We ran DFT-HSE06 on H_i near the SiO2/GaN(1-100) interface (4.6 Å from interface 1 in a-SiO2, bonded to 1 O for q = +1 and to 1 Si for q = -1) (remark: one site in one model; one charge is only metastable; its depth differs with its charge; this method missed its lab check; includes rebonding) and found that its ΔQ (+1/-1) is 10.9 amu^½ Å.